Calculated properties

When the ligand transfer O* + SOF2 → O-SOF* + F*, which hands F to a top Hf atom (originally bonded to 6 O) on pristine monoclinic HfO2(-111) (1.31 nm² cell) is calculated with r2SCAN+rVV10 (remark: not checked against measurements), the activation barrier (from the adsorbed state) is 0.02 eV, the transition-state energy (relative to the separated reactants) is -1.12 eV, the reverse barrier is 1.61 eV and the overall barrier (largest rise from any state to a later one) is 0.02 eV.
When the etch step (*N)2(*NH)SiF + HF(g) + NH3(g) → (*N)2SiF2 + *NH2 + NH3(g) (HF breaking the Si-N back bond (to *NH), with NH3 as the proton's relay) on non-crystalline Si3N4 with surface concentrations [NH2] = 4.3 nm⁻² and [NH] = 4.3 nm⁻² (at the Si that starts bonded to F at 1.61, N at 1.70, N at 1.78 and N at 1.82 Å, whose 1.70 Å bond breaks, 1.16 nm² cell) is calculated with rev-vdW-DF2//r2SCAN+rVV10 (remark: r2SCAN+rVV10 missed its lab check on barriers; a barrierless path may exist; a higher saddle may lie on the way; its edge-sharing tetrahedra may be unusually reactive; one patch of a glass that a learned potential made; one site of one small amorphous model; other bonds change too; the saddle covers only a later part of the step; the saddle may be that of another motion; the surface is metastable, as it has a lower form), the activation barrier (from the start of the path) is 4.06 eV, the transition-state energy (relative to the separated reactants) is 1.14 eV and the overall barrier (largest rise from any state to a later one, desorption included) is 4.11 eV.
We ran rev-vdW-DF2//r2SCAN+rVV10 on the reaction Si4H10(g) → Si2H5* + Si2H5* (dissociative adsorption; Si2H5 goes to the Si rest atom and Si2H5 to the Si adatom) at an adatom and the nearest rest atom (bare Si and bare Si) on adatom-reconstructed clean Si(111)-2×2 (1.54 nm² cell) (remark: r2SCAN+rVV10 missed its lab check on barriers) and found that its activation barrier (from the adsorbed state) is 0.34 eV, its transition-state energy (relative to the separated reactants) is -0.21 eV, its reverse barrier is 2.02 eV and its overall barrier (largest rise from any state to a later one) is 0.34 eV.
When the etch step (*O)SiF3 + CH3F(g) → *OCH3 + SiF4(g) (CH3F breaking the last Si-O back bond; once the site has reacted with 2 HF) on a-SiO2 with 4.1 F atoms/nm² (at the Si that starts bonded to F at 1.56, F at 1.57, F at 1.57 and O at 1.60 Å, whose 1.60 Å bond breaks, 1.45 nm² cell) is calculated with HSE06-D3(BJ)//r2SCAN+rVV10 with a ωB97M-V cluster correction (remark: r2SCAN+rVV10 missed its lab check on barriers; one patch of a glass that a learned potential made; one site of one small amorphous model; the surface is metastable, as it has a lower form), the activation barrier (from the adsorbed state) is 2.92 eV, the transition-state energy (relative to the separated reactants) is 2.58 eV and the reverse barrier (from the adsorbed products) is 2.60 eV.